At the r2SCAN+rVV10 level, a free-standing ZrO2 slab (parent phase: monoclinic P21/c, orientation: (111), cation layers: 5) (at -3% biaxial strain, bare) (remark: not checked against measurements) shows an average net cation charge from Bader analysis in cation layer 1 from the surface, mean of both surfaces of 2.63 e, an average net cation charge from Bader analysis in cation layer 2 from the surface, mean of both surfaces of 2.67 e and an average net cation charge from Bader analysis in cation layer 3 from the surface, mean of both surfaces of 2.67 e.
At the r2SCAN+rVV10 level, a free-standing (111) film of 5 cation layers cut from monoclinic (P21/c) HfO2 (at +3% biaxial strain, bare) (remark: not checked against measurements) shows an average net cation charge from Bader analysis in cation layer 1 from the surface, mean of both surfaces of 2.62 e, an average net cation charge from Bader analysis in cation layer 2 from the surface, mean of both surfaces of 2.66 e and an average net cation charge from Bader analysis in cation layer 3 from the surface, mean of both surfaces of 2.66 e.
At the r2SCAN+rVV10 level, a free-standing (111) film of 3 cation layers cut from monoclinic (P21/c) Hf0.5Zr0.5O2 (Hf and Zr in alternate planes, with 4 × (O replaced by 2 F) on each face per 49 Å² cell) (remark: not checked against measurements) shows an average net cation charge from Bader analysis in cation layer 1 from the surface, mean of both surfaces of 2.75 e and an average net cation charge from Bader analysis in cation layer 2 from the surface, mean of both surfaces of 2.66 e.